Simulation summary

Calculations on CaSc2ZrO6 (R3, no. 146) ([11-20]–[0001] shear strain: +1.2%) with HSE06+BSE yield a binding energy of the first direct exciton of 0.902 eV, a lowest optically allowed excitonic transition energy of 5.309 eV and an index of refraction at 589 nm (excitons included) of 2.131.
With HSE06+BSE, we obtain for CsRb2SbF6 (R3, no. 146) a binding energy of the first direct exciton of 1.814 eV, a lowest optically allowed excitonic transition energy of 3.959 eV and an index of refraction at 589 nm (excitons included) of 1.648.
Calculations on MgSO4 (Pmn21, no. 31) with HSE06+BSE yield a binding energy of the first direct exciton of 1.196 eV and an index of refraction at 589 nm (excitons included) of 1.673. In experiments on MgSO4 (rhombic), the refractive index is 1.56 (at 589 nm).
Calculations on CsSrF3 (R3c) (on the lattice of CsBaF3) with G0W0+BSE yield a binding energy of the first direct exciton of 1.612 eV, a lowest optically allowed excitonic transition energy of 7.476 eV and an index of refraction at 589 nm (excitons included) of 1.488.
With HSE06+BSE, we obtain for Na3OI (Pm-3m) a binding energy of the first direct exciton of 0.496 eV, a lowest optically allowed excitonic transition energy of 2.948 eV and an index of refraction at 589 nm (excitons included) of 2.152.
Calculations on KHCl2 (R-3m, no. 166) (constrained to the TlHCl2 lattice) with HSE06+BSE yield a binding energy of the first direct exciton of 1.516 eV, a lowest optically allowed excitonic transition energy of 5.026 eV and an index of refraction at 589 nm (excitons included) of 1.634.
With HSE06+BSE, we obtain for CaHfO3 (R-3, no. 148) a binding energy of the first direct exciton of 0.839 eV, a lowest optically allowed excitonic transition energy of 5.989 eV and an index of refraction at 589 nm (excitons included) of 2.009.
With HSE06+BSE, we obtain for rutile-type ZrO2 (P42/mnm) (+1% biaxial strain in the (001) plane) a binding energy of the first direct exciton of 0.411 eV and an index of refraction at 589 nm (excitons included) of 2.268. In the lab, unstrained ZrO2 (phase not stated) shows a refractive index of 2.13.